First-principles data

With r2SCAN meta-GGA, we obtain for the 13 non-hydroxyl O atoms (those within 4 Å of the defect) at interstitial H (charge -1; as a hydroxyl; nearest metals Ga at 2.5 Å, Ga at 2.6 Å, Ga at 2.9 Å, Ga at 3.2 Å and Ga at 3.2 Å) in amorphous form of Ga2O3 (remark: not checked against measurements; a learned potential made the glass; it may ionize in a larger cell; metals trap two of the electrons; without the cell's charged background, about 0.2 eV higher per unit of positive charge) a mean O 1s binding energy shift in the initial-state approximation, relative to the same atoms without the defect of -0.22 eV.

With harmonic transition-state theory on rev-vdW-DF2, we obtain for the reaction Ir(CH2CHCHCH2)(Cp)* → Ir(Cp)* + CH2CHCHCH2* on Ir(111) precovered with 1.9 (Cp) per nm² (1.61 nm² cell) (remark: this method missed its lab check on clean surfaces' barriers; the layer has a lower arrangement that the search missed; DFT didn't follow the whole path; may be too fast, as any rise to the separated fragments isn't counted) a log10(k1/s⁻¹), forward step, T = 200 °C of 0.6, a log10(k1/s⁻¹), forward step, T = 300 °C of 2.9, a log10(k1/s⁻¹), forward step, T = 400 °C of 4.5 and a log10 of the reactive uptake coefficient at 300 °C, excluding site blocking by the layer of -7.3.

With HSE06 (partly with r2SCAN force constants) + T-matrix, we obtain for Ag_C in carbon (C) (space group Fd-3m, cubic) (charge q = 0, 2S = 3) (remark: not checked against measurements; leaves out scattering by the defect's spin or reorientation; from a small supercell, whose images affect the defect strongly) a minimum resonant phonon-scattering frequency, sharp or broad, from the phase shifts δ(ω) of 5.3 THz.

With rev-vdW-DF2//r2SCAN+rVV10, we obtain for the reaction O-H* + O-Zn(OH)* → (O)2Zn* + H2O (condensation; following O-H* + ZnMe2 → O-ZnMe* + CH4 and then O-ZnMe* + H2O → O-Zn(OH)* + CH4; the grafted Zn is bonded to one O and two OH of the surface) on hydroxylated α-Al2O3(0001), with 15.3 bridging OH per nm² (1.37 nm² cell) (remark: not checked against measurements; the path ends above the lowest product, and the step's own rise may be far lower) a largest energy rise from any state to any later state along the reaction coordinate, including product desorption of 2.12 eV.

With vdW-DF2, we obtain for Cl2 on clean Pd(111) (coverage 0.95 per nm², reacted: split into 2 × Cl (on Pd), 1 Cl-Cl bond opened) (remark: the same calculation in r2SCAN+rVV10 missed its lab check) an energy of reactive adsorption from the gas phase, negative for exothermic adsorption of -3.16 eV.

Calculations on BH(CH3)2 + SiH4 → BH2CH3 + SiH3CH3 (gas-phase ligand exchange) with CCSD(T)//ωB97X-D3(BJ) (remark: not checked against measurements) yield an activation enthalpy at 298 K relative to the separated reactants on the singlet surface of 96.3 kJ/mol.

With r2SCAN meta-GGA, we obtain for an O atom (bonded to 2 In and 2 Zn; 2.40 Å from the defect) at interstitial H (charge -1; as a hydroxyl; nearest metals Zn at 2.5 Å, Zn at 2.7 Å, In at 2.7 Å, In at 3.0 Å and In at 3.0 Å) in amorphous In-Zn-O with In:Zn = 2:1 (remark: such values missed their lab check; a learned potential made the glass; the structure isn't a minimum in HSE06; it may ionize in a larger cell; metals trap two of the electrons, and in HSE06 such forms are almost never as stable as charge +1; includes a lasting rearrangement of the glass) a C_Q (e²qQ/h) of ¹⁷O of 2.83 MHz and an electric-field-gradient (EFG) asymmetry η of 0.17.

Calculations on the protonolysis reaction GeCl3OH(g) + H2O(g) → GeCl2(OH)2(g) + HCl(g) with r2SCAN-D4//ωB97X-D3(BJ) yield an enthalpy of reaction at 298 K of 21.5 kJ/mol.

With HISS, we obtain for Al_Si-Zn_Si in elemental silicon (Si) (total spin moment of 1 μB in the 0 charge state and 0 μB in the -1 charge state) (remark: from an extrapolated curve; such barriers missed their lab check, and real ones can be far lower) a Marcus activation energy for electron capture by the defect in charge state 0 of 1.75 eV, a hole capture barrier Eb (classical, CCD, initial charge state q = -1) of 0.08 eV and a Marcus barrier for hole capture in charge state -1 of 0.04 eV.

With DD-PBE0 on r2SCAN geometries, we obtain for Ta dissolved interstitially in low-k organosilicate glass (SiCOH) with two CH3 groups for every three Si (mean over the most stable site of each cell) (remark: not checked against measurements; the glass is a bond-switching model) a trap level Et − Ev (2+/+) of 4.21 eV and a trap level Et − Ev (+/0) of 5.68 eV.

Calculations on gaseous SiEt(NMe2)2 (name: bis(dimethylamido)(ethyl)silicon) with binary-encounter-Bethe (BEB) theory on G0W0 levels//ωB97X-D3(BJ) (remark: not checked against measurements) yield a peak position of the electron-impact ionization cross section of 70 eV.

With r2SCAN meta-GGA, we obtain for an In atom (with a share of the trapped electrons; neighbours O at 2.13, 2.13, 2.23 and 2.33 Å; nearest metal In at 2.85 Å; 3.5 Å from the defect) at interstitial H (charge -1; as a hydroxyl; nearest metals Zn at 2.5 Å, In at 2.6 Å, In at 2.9 Å, In at 2.9 Å and In at 3.0 Å) in amorphous In-Zn-O with In:Zn = 5:1 (remark: such values missed their lab check, which had only other elements; a learned potential made the glass; it may ionize in a larger cell; metals trap two of the electrons, and in HSE06 such forms are almost never as stable as charge +1; the sign means little, as η is near 1) a C_Q(¹¹⁵In) of -229 MHz and an electric-field-gradient (EFG) asymmetry η of 0.93.